{"compound": "BiCuZrS4", "space_group": "Imma", "method": "r2SCAN + SOC", "remark": "The undoped crystal's own electrons and holes change the coefficient by 10 μV/K or more up to 10¹⁹ per cm³ at 600 K and up to 10²⁰ at 900 K, and the second set's often at heavier doping and lower temperature too. Those values, of which some even have their sign reversed, hang on the gap, and on giving electrons and holes the same relaxation time. r2SCAN usually makes a gap too narrow. HSE06 gives these bands a gap of 0.87 eV", "S_undoped(300 K) [uV/K]": -142, "S_undoped(600 K) [uV/K]": -87, "S_undoped(900 K) [uV/K]": -108}
{"compound": "strontium hexafluorophosphate", "space_group": "P-4m2", "method": "r2SCAN+rVV10", "maximum phonon frequency [cm-1]": 970, "maximum ωLO(Γ) [cm-1]": 970}
{"compound": "SrMgCo(PO4)2", "space_group": "P-1", "method": "r2SCAN+U and HSE06", "frequency of the most intense IR-active phonon [cm-1]": 1102, "IIR of the strongest band [km/mol]": 806, "infrared intensity sum [km/mol]": 8124, "highest LO frequency of the IR-active modes [cm-1]": 1171}
{"compound": "BaSr3F8", "space_group": "Pm-3m", "method": "r2SCAN meta-GGA", "frequency of the most intense IR-active phonon [cm-1]": 208, "IIR of the strongest band [km/mol]": 2438, "infrared intensity sum [km/mol]": 2561, "highest LO frequency of the IR-active modes [cm-1]": 375}
{"compound": "Y2MgZrO6", "space_group": "P21/c", "method": "r2SCAN meta-GGA", "frequency of the most intense IR-active phonon [cm-1]": 288, "IIR of the strongest band [km/mol]": 1014, "infrared intensity sum [km/mol]": 9346, "highest LO frequency of the IR-active modes [cm-1]": 695}
{"compound": "AGGS", "space_group": "I-4", "method": "r2SCAN meta-GGA", "stiffness coefficient c16 [GPa]": -1.2}
{"compound": "AgGaAl4S8", "space_group": "P-42m", "method": "r2SCAN meta-GGA", "calculated Eg (direct) [eV]": 2.50}
{"compound": "CuBS2", "space_group": "I-42d", "method": "r2SCAN meta-GGA", "Cu RMS displacement per axis at 0 K [Å]": 0.047, "B RMS displacement per axis at 0 K [Å]": 0.057, "S RMS displacement per axis at 0 K [Å]": 0.044}
{"compound": "Ca2MgRuO6", "space_group": "P21/c", "method": "r2SCAN meta-GGA", "dNN(Ru–O) [Å]": 1.91, "dNN(Mg–O) [Å]": 2.04, "dNN(Ca–O) [Å]": 2.33}
{"compound": "KSbSeS", "space_group": "P-1", "system": "calculated at 300 K", "method": "r2SCAN+rVV10", "lattice contribution to the thermal conductivity parallel to a [W/(m·K)]": 1.3, "LTC along the b-axis [W/(m·K)]": 1.3, "lattice thermal conductivity along [001] [W/(m·K)]": 1.8}
{"compound": "Sr2Pb3", "space_group": "P4/mbm", "method": "r2SCAN meta-GGA", "energy below which phonons contribute half of the electrical resistivity at 77 K [meV]": 4.6}
{"compound": "NH4V(HPO3)2", "space_group": "Cmc21", "method": "r2SCAN+U+rVV10", "remark": "without LO-TO splitting", "top zone-centre optical mode [cm-1]": 3535}
{"compound": "PtAsP", "space_group": "P213", "method": "r2SCAN meta-GGA", "electron Fröhlich parameter αe": 0.068, "stabilisation energy of the electron polaron [meV]": 2.1, "effective mass of the electron polaron [m0]": 0.20, "hole polaron coupling constant (Froehlich alpha)": 0.072, "hole polaron binding energy [meV]": 2.3, "polaron effective mass mp* (holes) [m0]": 0.22}
{"compound": "CuScZrSe4", "space_group": "Imma", "method": "r2SCAN meta-GGA", "Cu-projected mean phonon frequency [cm-1]": 121, "Sc-projected mean phonon frequency [cm-1]": 200, "Zr-projected mean phonon frequency [cm-1]": 143, "Se-projected mean phonon frequency [cm-1]": 148}
{"compound": "Y3ScO6", "space_group": "Cmc21", "method": "r2SCAN meta-GGA", "Y-projected mean phonon frequency [cm-1]": 192, "Sc-projected mean phonon frequency [cm-1]": 306, "O-projected mean phonon frequency [cm-1]": 403}
{"compound": "Bi2Sb2S3", "space_group": "R-3m", "system": "negative charge carriers (e⁻)", "method": "r2SCAN + SOC", "remark": "The undoped crystal's own electrons and holes change the coefficient by 10 μV/K or more up to 10¹⁸ per cm³ at 300 K, up to 10¹⁹ at 600 K and up to 10²⁰ at 900 K, and the second set's often at heavier doping and lower temperature too. Those values hang on the gap, and on giving electrons and holes the same relaxation time. r2SCAN usually makes a gap too narrow. HSE06 gives these bands a gap of 0.20 eV", "(S²σ/τ)_max at room temperature subject to abs(S) ≥ 100 μV/K [×10¹⁰ W/(m K² s)]": 13}